DFT results

triclinic ordered Zr0.5Ti0.5SiN2O in P1
functional: HSE03
remark: doubtful: it includes the strain energy of another functional's geometry
alloy formation enthalpy from the Cc parent compounds TiSiN2O and ZrSiN2O: 15.73 meV/atom

orthorhombic ordered Sc0.5Al0.5N(010) surface in Pmmn, t_film = 8.7 Å
functional: HSE06 hybrid DFT
ionization energy: 4.60 eV

trigonal Sn3S4Te2 in P3m1
functional: HSE06 hybrid DFT
calculated energy band gap: 0.00 eV

monoclinic TiPtSe2Te2 in Pm, neutral Ti self-interstitial (Ti_{i}), 24-atom supercell, referenced to the pure elements
functional: rev-vdW-DF2
remark: doubtful: it includes the strain energy of another functional's geometry
E_form: -0.20 eV

cubic MgIn3 in Pm-3m, substitutional Cd on the Mg site (Cd_{Mg}), sublattice concentration 1/8
functional: DFT (PBE)
remark: doubtful
near-Fermi-level density of states (DOS, window half-width ≈ 0.4 eV): 0.424 states/eV per atom

cubic germanium nitride in I-43d, neutral H at an interstitial site (H_{i}), 28-atom simulation cell, Ge-rich chemical potentials
functional: rVV10
remark: doubtful: it includes the strain energy of another functional's geometry
E_form: 1.38 eV

Ti4CN in Cmmm, (100) surface, 7.1 Å film
functional: DFT (PBE)
near-Fermi-level density of states (DOS, window half-width ≈ 0.2 eV): 1.042 states/eV per atom

zinc blende copper(I) bromide(110) surface, t_film = 8.1 Å
functional: DFT (PBE)
avg. NN distance rNN: 2.356 Å
film thickness t from the outermost nuclear positions: 6.776 Å
minimum distance between any two atoms: 2.333 Å

tetragonal RuAl2(110) surface in I4/mmm, t_film = 17.7 Å
functional: DFT (PBEsol)
surface formation energy: 1.96 J m⁻²

HfO2 in P21212, (010) surface, 10.3 Å film
functional: DFT (PBEsol)
ionization energy: 4.24 eV

trigonal GaAl2As2Sb(11-20) surface in P3m1, t_film = 6.2 Å
functional: DFT (PBEsol)
surface formation energy: 0.69 J m⁻²

orthorhombic TaTiSi2 in Cmmm, neutral Ti vacancy (V_{Ti}), 32-atom supercell, referenced to the pure elements
functional: DFT (PBE)
E_form: 2.26 eV